Computed values

When CaCu₃HfTc₃O₁₂ in #11 is calculated with r2SCAN+U, the bulk modulus is 223 GPa.
We ran r2SCAN+U on CuCoF₃ in #2 (remark: the magnetic order is undecided) and found that its largest atom-resolved magnetic moment is 2.63 Bohr magnetons, its magnetisation μ0M is 0.02 T, its magnitude of the spin polarization at the Fermi level is 43 % and its ferromagnetic stabilization energy relative to the lowest competing magnetic order is -14 meV per magnetic atom.